First-principles data

[r2SCAN+rVV10] cubic CuAu3Sn4Sb4 [P-43m, No. 215] (remark: doubtful: it includes the strain energy of another functional's geometry): enthalpy of mixing ΔH_mix from the F-43m end members AuSnSb and CuSnSb = 7.646 meV atom⁻¹
[r2SCAN] Cu3AuSn4Sb4 [P-43m]: enthalpy of mixing ΔH_mix from the F-43m end members AuSnSb and CuSnSb = 8.190 meV atom⁻¹
[r2SCAN+rVV10] CuAuSn2Sb2 [P-4m2] (remark: doubtful: it includes the strain energy of another functional's geometry): enthalpy of mixing ΔH_mix from the F-43m end members AuSnSb and CuSnSb = 9.868 meV atom⁻¹